Calculated properties

crystal & symmetry & case & method & remark & result \\
\hline
surface-hydroxylated hexagonal La$_{2}$O$_{3}$(0001) with a rearranged, OH-bearing structure, after replacement of 0.8 × 10¹⁴ OH/cm² with F & - & lateral cell area of 1.20 nm² & HSE06//r²SCAN+rVV10 & - & shift of the vacuum level from the unmodified surface (against the potential deep in the slab) 0.04 eV \\
amorphous In-Ga mixed oxide with a molar In-to-Ga ratio of 3:1 & - & O atom (bonded to 4 In at 2.10 to 2.21 Å), quenched sample no. 2, free of defects & LAK on r²SCAN geometries & such values missed their lab check; a learned potential made the glass & quadrupole coupling C_Q of ¹⁷O 1.38 MHz \\
low-density amorphous InGaZnO$_{4}$ (5.24 g/cm³) & - & O atom (bonded to 3 Ga; 3.21 Å from the defect) at an O vacancy (charge 0; the missing O was bonded to 1 In, 1 Ga and 1 Zn; nearest metals Ga at 1.5 Å, In at 1.9 Å, Zn at 3.0 Å, Zn at 3.4 Å and Zn at 3.7 Å) & r2SCAN & such values missed their lab check; a learned potential made the glass & quadrupole coupling C_Q of ¹⁷O 4.49 MHz; field-gradient asymmetry η 0.60 \\
F$_{2}$ on hydroxylated α-Al$_{2}$O$_{3}$(0001) with 15.3 bridging OH per nm² & - & coverage 0.73 per nm², reacted: split into F (on O) and HF (with H from the surface, unbound), 1 F-F bond opened & rev-vdW-DF2//r²SCAN+rVV10 & not checked against measurements & reactive adsorption energy from the gas (negative if exothermic) -2.29 eV \\
polar o-phase ZrO$_{2}$ (Pca2_1) doped with Al on 6.25% of cation sites, with 1.56% of the O sites vacant for charge compensation and a further 3.12% vacant uncompensated & - & stress-free, one Zr$_{30}$Al$_{2}$O$_{61}$ SQS, monodomain, 1 = long axis, 3 = polarization direction with fluorite as the nonpolar reference & r²SCAN+rVV10 & not checked against measurements & elastic constant C44 73 GPa; elastic constant C55 62 GPa; elastic constant C66 99 GPa \\
dissociation of adsorbed Al(CH$_{3}$)$_{2}$Cl into adsorbed Al(CH$_{3}$)$_{2}$ and Cl on Mo(110) & - & - & RPBE//rev-vdW-DF2 & this method puts whole depositions too far uphill & reaction energy (each species adsorbed separately) -0.52 eV \\
Si(OCH$_{3}$)$_{3}$(CH$_{2}$CH$_{2}$CH$_{3}$) + cyclo-(OSiH$_{2}$OSiH$_{2}$OSiH$_{2}$OSiH$_{2}$) → Si(OCH$_{3}$)$_{2}$(CH$_{2}$CH$_{2}$CH$_{3}$)(OSiH$_{2}$OSiH$_{2}$OSiH$_{2}$OSiH$_{2}$OCH$_{3}$) transition state (gas phase) & - & singlet path; second reactant: a molecular model of a siloxane ring of four Si; surface modeled: silica & ωB97X-D3(BJ) & - & magnitude of the imaginary frequency 58 cm-1; total Hirshfeld charge on the first reactant's atoms 0.10 e \\
Al substituting for Ga together with added F near the amorphous SiO$_{2}$/amorphous InGaZnO$_{4}$ interface (structural model 2) & - & a-InGaZnO$_{4}$ side of interface 1, d = 4.1 Å & TASK & one site in one model; a metastable level in HSE06; the glass itself may hold the carrier; includes a wider rearrangement of the stack; the same calculation in HSE06 missed its lab check & transition level above valence band of amorphous InGaZnO4 (+1/0) 0.33 eV \\
bare GaAs(110) & - & etch step Cl2(g) → Cl (on 1 As) + Cl (on 1 Ga) (Cl2 breaking its Cl-Cl bond), 1.35 nm² cell & r²SCAN+rVV10 & not checked against measurements & reaction energy (from the separated reactants to the product) -2.90 eV \\
transition state of the gas-phase reaction Al(CH3CH(CH3)O)(CH3)2 + Si(NH2)4 → Al(CH3)2(NH2) + Si(NH2)3(OCH(CH3)2) & - & singlet path, step 1 of 2; second reactant: a molecular model of an amino group; surface modeled: silicon nitride & ωB97X-D3(BJ) & - & Al-O distance (bond that the reaction breaks) 1.84 Å; Al-O Mayer bond order (bond that the reaction breaks) 0.64; Si-N distance (bond that the reaction breaks) 1.94 Å; Si-N Mayer bond order (bond that the reaction breaks) 0.79; Al-N distance (bond that the reaction forms) 1.92 Å; Al-N Mayer bond order (bond that the reaction forms) 0.70 \\
indium replacing one silicon atom in the topmost atomic plane of the nickel/silicon-terminated (111) surface of NiSi & - & shortest axis b, longest axis c & RPBE on rescaled rev-vdW-DF2 geometries & the same calculation in rev-vdW-DF2 missed its lab check on pure metals & substitution energy (In taken from gaseous InH3 minus 3/2 H2, Si returned to solid Si) -1.66 eV; segregation energy (from the like site 4.9 Å deep, negative if this site is favored) -1.28 eV \\
GeAsSe & Pnna & interstitial Ru & r²SCAN+rVV10 with HSE06 band edges & a lower state may be missing & zero phonon line (electron capture at charge +1) 1.35 eV; relaxation energy (electron capture at charge +1) 0.22 eV; mean phonon energy (electron capture at charge +1) 19 meV; lower bound on the Huang Rhys factor (electron capture at charge +1) 11.8; classical barrier to nonradiative capture (electron capture at charge +1) 1.45 eV; emission width at 300 K (electron capture at charge +1) 0.26 eV \\
dried amorphous SiO2, with strained, exposed Si and 1.4 free OH per nm² & - & surface Si atom (bonded to 4 O, and to C of the adsorbate; 1.0 Å below the adsorbate-free surface's top heavy atom) beside intact adsorbed AlMe3, coverage 0.69 per nm² & r²SCAN ΔSCF on r²SCAN+rVV10 geometries & its lab check passed, but had no case like this; one small patch, and a learned potential made the glass; the surface is metastable, as it has a lower form; partly dissociated, with a bond stretched by over 18%; at best metastable, as a reacted form is lower & core-level Si 2p3/2 binding energy (from the vacuum level of the adsorbate-free surface, calibrated to one measured line) 108.91 eV; core-level Si 2p3/2 binding-energy shift (relative to the substrate's own line) 0.10 eV; initial-state part of the Si 2p3/2 shift (relative to the substrate's own line) 0.47 eV; final-state (screening) part of the Si 2p3/2 shift (relative to the substrate's own line) -0.37 eV \\
gaseous C2HF & - & name: fluoroacetylene & ωB97X-D3(BJ) & - & C-H bond length 1.064 Å; C-C distance 1.192 Å; C-F bond length 1.279 Å \\
gaseous Si(OEt)4⁺ & - & doublet, cation of: tetraethoxysilane (TEOS) & ωB97X-D3(BJ) & - & zero-point energy 7.780 eV \\
bare beta-Si$_{3}$N$_{4}$ (0001) & - & band of the antisymmetric Si-N stretch of N bonded to Hf and two Si (3 modes per cell) at the reacting site after the step HfCl4 → HfCl3* + Cl*, lateral cell size 1.5 nm² & HSE06-D3(BJ) & such values missed their lab check in r2SCAN+rVV10; the product may have lower forms & harmonic wavenumber (intensity-weighted mean) 985 cm-1 \\
Al(CH$_{3}$)$_{2}$Cl(ads) → Al(CH$_{3}$)Cl(ads) + CH$_{3}$(ads) on Rh(111) & - & - & optB88-vdW//rev-vdW-DF2 & this method puts whole depositions too far uphill & reaction energy (each species adsorbed separately) -0.26 eV \\
bare, unpassivated (110) RuAl & - & O atom (bonded to Mo, and to Al and 2 Ru of the surface) of intact adsorbed MoOCl4, surface coverage 1.00 nm⁻² & RPBE ΔSCF on r²SCAN+rVV10 geometries & not checked against measurements; at best metastable, as a reacted form is lower & core-level O 1s binding-energy shift (relative to O bonded to Mo in gaseous MoOCl4, after adding the adsorbate-free surface's work function) -3.18 eV \\
non-crystalline In–Ga–Zn oxide with [In]:[Ga]:[Zn] = 4:1:1 & - & O atom (neighbours In at 2.17 Å (which has 6 O), In at 2.20 Å (6 O), In at 2.35 Å (6 O), In at 2.36 Å (5 O); 3.47 Å from the defect) at an O vacancy holding one H (charge -1; as H on metal; the missing O was bonded to 4 In; nearest metals In at 1.8 Å, In at 2.0 Å, In at 2.6 Å, In at 2.8 Å and In at 3.4 Å) & HSE06 on r²SCAN geometries & such values missed their lab check; a learned potential made the glass; it may ionize in a larger cell; metals trap two of the electrons, and in HSE06 such forms are almost never as stable as charge +1 & quadrupole coupling C_Q of ¹⁷O 2.31 MHz; field-gradient asymmetry η 0.78 \\
HF + Si(OH)$_{3}$(OAl(OH)$_{2}$(H$_{2}$O)) → SiF(OH)$_{3}$ + Al(OH)$_{3}$(H$_{2}$O) (in water) & - & un-ionized molecules at 1 M in pure water, without explicit solvation & DLPNO-CCSD(T)/CBS//B3LYP-D4 plus ωB97M-V/SMD solvation & checked against only a few measurements; the continuum hydrates HF too weakly & Gibbs energy of reaction at 25 °C -17.7 kJ/mol \\
polar orthorhombic (Pca21) HfO$_{2}$ with Er on 12.5% of the cation sites and compensating vacancies on 3.12% of the O sites & - & no applied stress, one SQS realization with cell contents Hf$_{28}$Er$_{4}$O$_{62}$ & r2SCAN & not checked against measurements & mean optical permittivity 4.57 \\
gas-phase reaction AlMeF2 → AlMeF + F & - & - & CCSD(T)//PBE0-D3(BJ) & not checked against measurements & bond dissociation enthalpy at 298 K 663.9 kJ/mol \\
bare (100)-oriented silicon surface with asymmetric dimers in a primitive (2×2) pattern & - & C atom (bonded to H, 2 C and Ru; one of 9 alike) of intact adsorbed RuCp2, surface coverage 0.85 nm⁻² & r²SCAN+rVV10 & partly dissociated, with a bond stretched by over 18% & bond length C-H 1.08 Å; shortest bond length C-C 1.42 Å; longest bond length C-C 1.43 Å; bond length C-Ru 2.23 Å; height above the adsorbate-free surface's top heavy atom 2.1 Å \\
amorphous Ga2O3 & - & O atom (bonded to 3 Ga; 3.53 Å from the defect) at an O vacancy (charge 0; the missing O was bonded to 2 Ga; nearest metals Ga at 1.3 Å, Ga at 1.6 Å, Ga at 3.0 Å, Ga at 3.5 Å and Ga at 3.7 Å) & r2SCAN & such values missed their lab check; a learned potential made the glass; includes a lasting rearrangement of the glass & quadrupole coupling C_Q of ¹⁷O 5.37 MHz; field-gradient asymmetry η 0.08 \\
the gas-phase ion-pair formation e⁻ + BMe(NH2)2 → B(NH2)2⁺ + CH3⁻ + e⁻ & - & - & B2GP-PLYP-D3(BJ)//ωB97X-D3(BJ) & not checked against measurements & thermochemical threshold energy at 0 K 10.21 eV \\
Mo monovacancy in a-Mo$_{2}$C & - & mean of the per-site values & RPBE on r²SCAN geometries & not checked against measurements; a learned potential made the glass; sites were chosen for an easy hop of the host's atom & formation energy (against bulk Mo) 1.84 eV \\
m-hafnia & - & defect pair of N at an interstitial site and H at an interstitial site, net spin moment: 1 μB for charge +1, 0 μB for charge 0, metastable defect configuration for charge +1 & HSE06 & one charge is never the lowest (negative U); the host also self-traps holes; such barriers missed their lab check, and real ones can be far lower & classical capture barrier from the configuration-coordinate curves (hole capture at charge 0) 0.00 eV; Marcus capture barrier (hole capture at charge 0) 0.01 eV \\
clean ($\bar{1}$11) facet of monoclinic ZrO$_{2}$ & - & reaction Hf(NEtMe)4 → Hf(NEtMe)3* + NEtMe* (dissociative adsorption), 1.33 nm² slab cell & HSE06-D3(BJ)//r²SCAN+rVV10 & not checked against measurements; a more strongly bound state lies off this path & adsorption energy before reaction (negative if bound) -3.80 eV \\
Cl atom elimination from PCl$_{2}$(NCO) upon gas-phase electron capture to leave the PCl(NCO)⁻ anion & - & - & CCSD(T)//ωB97X-D3(BJ) & not checked against measurements & thermochemical threshold energy at 0 K 1.53 eV \\
Al$_{2}$Y & Fd$\bar{3}$m, #227 & aluminum–yttrium divacancy & RPBE & the same calculation in r2SCAN missed its lab check on diffusion in compounds & effective formation energy (stoichiometric crystal at 300 °C) 2.88 eV \\
Al-terminated θ-CuAl2(110) with 8.0 N atoms per nm², deposited at random and annealed & - & mean of 2 samples, cut with its top layer 1.35 Å above the next (Al) layer, termination variant 1, 163 Å² surface cell & r2SCAN & not checked against measurements & fraction of reflected electrons that keep their in-plane wavevector 0.29; fraction of electrons reflected into another band 0.48 \\
Ti2N & P42/mnm & dissolved Ag, rich limits set by the pure elements or spontaneous vacancies, ignoring other compounds & optB86b-vdW on r²SCAN geometries & the same calculation in r2SCAN missed its lab check; this route is in doubt & equilibrium activation energy of diffusion by Ti vacancies, from its most stable site (Ti-rich) 5.57 eV; equilibrium activation energy of diffusion by Ti vacancies, from its most stable site (N-rich) 3.39 eV \\